## the reaction CH2CHNH2* → CH2CHNH* + H* on Al/Ni-terminated NiAl(110)
harmonic transition-state theory on r2SCAN+rVV10//rev-vdW-DF2 results
remark: the same calculation in rev-vdW-DF2 missed its lab check on barriers
log10 of the forward rate constant in s⁻¹ at 200 °C: 5.5
log10 of the forward rate constant in s⁻¹ at 300 °C: 6.8
log10 of the forward rate constant in s⁻¹ at 400 °C: 7.7
log10 of the reverse rate constant in s⁻¹ at 300 °C, per site at unit coverages: 3.3
log10 of the reaction probability per incident gas molecule at 300 °C: -2.0

## elementary step CHC(C)O* + O* → CC(C)O* + OH* on Mo(111)
harmonic transition-state theory on optB88-vdW//rev-vdW-DF2 results
remark: the same calculation in rev-vdW-DF2 missed its lab check on barriers
log10 of the forward rate constant in site⁻¹ s⁻¹ at 200 °C and unit coverages: -5.2
log10 of the forward rate constant in site⁻¹ s⁻¹ at 300 °C and unit coverages: -1.9
log10 of the forward rate constant in site⁻¹ s⁻¹ at 400 °C and unit coverages: 0.3
log10 of the reverse rate constant in s⁻¹ at 300 °C, per site at unit coverages: 6.5

## the reaction NH2* → NH* + H* on W(110)
harmonic transition-state theory on rev-vdW-DF2 results
remark: this method missed its lab check on barriers
log10 of the forward rate constant in s⁻¹ at 200 °C: 9.0
log10 of the forward rate constant in s⁻¹ at 300 °C: 9.8
log10 of the forward rate constant in s⁻¹ at 400 °C: 10.3
log10 of the reverse rate constant in s⁻¹ at 300 °C, per site at unit coverages: 0.0

## the reaction RhCl(CO)2* → RhCl(CO)* + CO* on Rh(111) precovered with 7.9 CO per nm², 1.01 nm² cell
harmonic transition-state theory on RPBE//rev-vdW-DF2 results
remark: an adsorbed state may be short-lived; may be too fast, as any rise to the separated fragments isn't counted
log10 of the forward rate constant in s⁻¹ at 200 °C: 8.9
log10 of the forward rate constant in s⁻¹ at 300 °C: 9.5
log10 of the forward rate constant in s⁻¹ at 400 °C: 10.0

## reaction Cu(P(CH3)3)(acac)* → Cu(CH3C(O)CHC(CH2)O)(P(CH3)3)* + H* on Al-terminated θ-CuAl2(001), acac: acetylacetonate
harmonic transition-state theory on rev-vdW-DF2 results
remark: this method missed its lab check on barriers; a bond is so stretched that an adsorbate may be little more than its pieces; a reactant or product has no intact minimum
log10 of the forward rate constant in s⁻¹ at 200 °C: -3.6
log10 of the forward rate constant in s⁻¹ at 300 °C: -0.7
log10 of the forward rate constant in s⁻¹ at 400 °C: 1.4

## reaction Co(Me-amd)* → Co* + Me-amd* on Si-terminated CoSi2(111), Me-amd: N,N'-dimethylacetamidinate
harmonic transition-state theory on r2SCAN+rVV10//rev-vdW-DF2 results
remark: the same calculation in rev-vdW-DF2 missed its lab check on barriers; no saddle was found on the path
log10 of the forward rate constant in s⁻¹ at 200 °C: 4.0
log10 of the forward rate constant in s⁻¹ at 300 °C: 5.5
log10 of the forward rate constant in s⁻¹ at 400 °C: 6.7
log10 of the reverse rate constant in s⁻¹ at 300 °C, per site at unit coverages: 5.4

## SiCl2CH3* → CH3* + SiCl2* on Co/Si-terminated CoSi(100)
harmonic transition-state theory on rev-vdW-DF2 results
remark: this method missed its lab check on barriers
log10 of the forward rate constant in s⁻¹ at 200 °C: 2.9
log10 of the forward rate constant in s⁻¹ at 300 °C: 4.6
log10 of the forward rate constant in s⁻¹ at 400 °C: 5.8
log10 of the reverse rate constant in s⁻¹ at 300 °C, per site at unit coverages: 8.2

## MoSi2(10-11) surface reaction MoO2Br2* → MoOBr2* + O* (hexagonal crystal structure, Si-terminated slab)
harmonic transition-state theory on optB88-vdW//rev-vdW-DF2 results
remark: the same calculation in rev-vdW-DF2 missed its lab check on barriers
log10 of the forward rate constant in s⁻¹ at 200 °C: 5.6
log10 of the forward rate constant in s⁻¹ at 300 °C: 7.0
log10 of the forward rate constant in s⁻¹ at 400 °C: 7.9
log10 of the reverse rate constant in s⁻¹ at 300 °C, per site at unit coverages: 2.1
log10 of the reaction probability per incident gas molecule at 300 °C: 0.0

## surface decomposition of CHC* to C2* + H* on the Si termination of TiSi2(111) in the C54 phase
harmonic transition-state theory on RPBE//rev-vdW-DF2 results
remark: the surface itself rearranges
log10 of the forward rate constant in s⁻¹ at 200 °C: -0.2
log10 of the forward rate constant in s⁻¹ at 300 °C: 2.2
log10 of the forward rate constant in s⁻¹ at 400 °C: 3.9
log10 of the reverse rate constant in s⁻¹ at 300 °C, per site at unit coverages: 5.2

## the reaction CH2* → CH* + H* on Si-terminated NiSi2(111)
harmonic transition-state theory on rev-vdW-DF2 results
remark: this method missed its lab check on barriers
log10 of the forward rate constant in s⁻¹ at 200 °C: -1.7
log10 of the forward rate constant in s⁻¹ at 300 °C: 0.9
log10 of the forward rate constant in s⁻¹ at 400 °C: 2.7
log10 of the reverse rate constant in s⁻¹ at 300 °C, per site at unit coverages: 4.8

## the reaction Pt(cyclo[CH2CH2CHCHCH2CHCHCH])(CH3)2* → Pt(CH3)2* + cyclo[CH2CH2CHCHCH2CHCHCH]* on Si-terminated PtSi(011) (axes b < a < c)
harmonic transition-state theory on optB88-vdW//rev-vdW-DF2 results
remark: the same calculation in rev-vdW-DF2 missed its lab check on barriers; the saddle is mainly another motion than the bond's breaking
log10 of the forward rate constant in s⁻¹ at 200 °C: 3.6
log10 of the forward rate constant in s⁻¹ at 300 °C: 5.3
log10 of the forward rate constant in s⁻¹ at 400 °C: 6.5

## the reaction Ti(HF)NF* → TiNF* + HF* on N/Ti-terminated TiN(100)
harmonic transition-state theory on rev-vdW-DF2 results
remark: this method missed its lab check on barriers; freeing the products takes more than this barrier; a reactant or product has no intact minimum
log10 of the forward rate constant in s⁻¹ at 200 °C: 9.5
log10 of the forward rate constant in s⁻¹ at 300 °C: 10.1
log10 of the forward rate constant in s⁻¹ at 400 °C: 10.5